Simulation summary

formula	symmetry	functional	result	experiment
Cs2HfTe2Se	Cmc21	r²SCAN	volume 44.2 Å^3/atom	-
alpha-lead tin fluoride	P4/nmm	optB86b-vdW	mass density 6.88 g/cm3; ΔE vs. competing phases 2 meV atom⁻¹	density = 6.57 g/cm³ (tetragonal, X-ray density)